DFT results

orthorhombic VTiO$_{4}$ in No. 65 by DFT (PBE) → longest distance from O to its first shell of neighbours 2.022 Å
orthorhombic Hf$_{2}$BiKO$_{6}$ in No. 25, uniaxial strain ε = +1.5% along [100] by DFT (PBEsol) → longest distance from O to its first shell of neighbours 2.733 Å, mean transverse strain -0.318 %
orthorhombic WSnO$_{5}$ in No. 26, uniaxial strain ε = -2% along [001] by DFT (r2SCAN) → longest distance from O to its first shell of neighbours 1.978 Å, mean transverse strain 0.286 %
ScTaO4 in Cmc21 by DFT (PBEsol) → longest distance from O to its first shell of neighbours 2.196 Å
orthorhombic SnTiSrBaO$_{6}$ in No. 47, external pressure of 2.5 GPa by DFT (PBE) → longest distance from O to its first shell of neighbours 2.072 Å, change in volume -1.579 %
orthorhombic V$_{2}$NbTaO$_{10}$ in No. 38, (001)-plane biaxial strain: +2% by DFT (PBE) → longest distance from O to its first shell of neighbours 1.983 Å, strain normal to the (001) plane -1.042 %
monoclinic VCaAsO$_{6}$ in No. 8, (001)-plane biaxial strain: -1% by DFT (r2SCAN) → longest distance from O to its first shell of neighbours 1.966 Å
Hf2ZrSiO8 in I-4m2, -1.5% biaxial strain in the (001) plane by DFT (PBEsol) (remark: doubtful) → longest distance from O to its first shell of neighbours 2.029 Å
orthorhombic tantalum pentoxide in No. 25 by DFT (PBEsol) → longest distance from O to its first shell of neighbours 2.132 Å
monoclinic MnC2O6 in P21/c, monoclinic, under biaxial strain of -2.4% in the (001) plane by r2SCAN+D3(BJ) → longest distance from O to its first shell of neighbours 1.299 Å, strain normal to the (001) plane 2.010 %
SiO2 in P1, -2% biaxial strain in the (001) plane by DFT (PBEsol) → longest distance from O to its first shell of neighbours 1.643 Å, strain normal to the (001) plane 1.846 %
monoclinic VNbTa$_{2}$O$_{10}$ in No. 6, external pressure of 4.5 GPa by DFT (r2SCAN) → longest distance from O to its first shell of neighbours 2.198 Å, change in volume -2.340 %
monoclinic GeSiSb$_{2}$O in No. 9, uniaxial strain ε = +1% along [001] by DFT (PBEsol) → longest distance from O to its first shell of neighbours 1.864 Å, mean transverse strain 0.025 %
α-V2O5 in Pmmn by DFT (PBEsol) → longest distance from O to its first shell of neighbours 2.024 Å
orthorhombic ZnMgO$_{2}$ in No. 46 by DFT (PBEsol) → longest distance from O to its first shell of neighbours 1.989 Å
orthorhombic MoZrNb$_{2}$O$_{8}$ in No. 25 by DFT (PBEsol) → longest distance from O to its first shell of neighbours 2.596 Å
orthorhombic SnGe$_{3}$O$_{8}$ in No. 71, uniaxial strain ε = -2.4% along [010] by DFT (PBEsol) → longest distance from O to its first shell of neighbours 2.025 Å, mean transverse strain 0.366 %
monoclinic In$_{2}$GeSiO$_{7}$ in No. 8, (010)-plane biaxial strain: +2% by DFT (PBEsol) → longest distance from O to its first shell of neighbours 1.763 Å, strain normal to the (010) plane -2.301 %
La2FeCoO6 in P-1, +3% uniaxial strain along [100] by DFT (PBEsol) → longest distance from O to its first shell of neighbours 1.990 Å, mean transverse strain -0.837 %
Y2ZrO5 in Pnma by DFT (PBEsol) → longest distance from O to its first shell of neighbours 2.358 Å
orthorhombic Ti$_{2}$HfSr$_{3}$O$_{9}$ in No. 65, (001)-plane biaxial strain: -2% by DFT (PBEsol) → longest distance from O to its first shell of neighbours 2.014 Å, strain normal to the (001) plane 1.101 %
sinoite (disilicon dinitride oxide), (100)-plane biaxial strain: +1% by DFT (PBEsol) → longest distance from O to its first shell of neighbours 1.632 Å, strain normal to the (100) plane -0.436 %
Ba2LaNbO6 in C2/m, -2% biaxial strain in the (001) plane by DFT (PBEsol) → longest distance from O to its first shell of neighbours 1.996 Å, strain normal to the (001) plane 2.107 %
monoclinic SnSi$_{3}$O$_{8}$ in No. 5, (001)-plane biaxial strain: +1.5% by DFT (PBEsol) → longest distance from O to its first shell of neighbours 1.635 Å, strain normal to the (001) plane -0.034 %